Computed values

| Crystal | Space group | System | Functional | Remark | Result | experiment |
|---|---|---|---|---|---|---|
| LaCu$_{4}$Ga | Cmmm | - | PET-OMAD-S (machine-learned potential) | - | volume 15.8 Å³/atom | - |
| ordered Mg$_{0.5}$Cd$_{0.5}$SiAs$_{2}$ | I$\bar{4}$ | - | AFQMC | - | cohesive energy 3.284 eV/atom | - |
| Ba$_{2}$CoSi | R3m | - | DFT-PBEsol | without LO-TO splitting | highest zone-center phonon 308 cm-1 | - |
| Ni$_{3}$Ga$_{2}$Al | P$\bar{3}$m1 | - | DFT (r2SCAN) | - | volume 11.8 Å³/atom | - |
| BAl$_{2}$PAs$_{2}$ | I$\bar{4}$m2 | - | DFT-PBEsol | without LO-TO splitting | highest zone-center phonon 591 cm-1 | - |
| ordered Zn$_{0.5}$Cd$_{0.5}$Se | Pmc2$_{1}$ | - | PET-OMat-S (machine-learned potential) | - | formation energy -0.66 eV/atom | - |
| gray selenium | - | at a pressure of 4 GPa | PET-MAD-S 1.6+D3(BJ) (machine-learned potential) | - | mean lattice thermal conductivity at 300 K 4.575 W/(m K); lattice thermal conductivity across the c axis at 300 K 2.979 W/(m K); lattice thermal conductivity along the c axis at 300 K 7.767 W/(m K); mean lattice thermal conductivity at 300 K with a single isotope of each element 4.675 W/(m K) | Se (gray (trigonal), P3121) at ambient pressure: thermal conductivity 1.31 W/(m K) (in the basal plane, 298 K); Se (gray, P3121) at ambient pressure: thermal conductivity 4.52 W/(m K) (along c, 300 K); Se (hexagonal, P3121) at ambient pressure: thermal conductivity 2.1 W/(m K) (polycrystal, 298 K) |
| TiNbO4 | Cmmm | - | RPA@r2SCAN | - | formation energy -2.91 eV/atom | - |
| Pt3Zn2Al | Cmmm | - | PET-OMat-S (machine-learned potential) | - | formation energy -0.70 eV/atom | - |
| Na$_{2}$TeCl$_{2}$Br$_{4}$ | I4/m | - | DFT (LDA) | - | formation energy -1.19 eV/atom | - |
| Co4AlGa2Ge | Pmmm | - | PET-OMat-S (machine-learned potential) | - | bulk modulus 164 GPa | - |
| CoFe$_{8}$ | I4/mmm | - | DFT (r2SCAN) | - | volume 9.9 Å³/atom | - |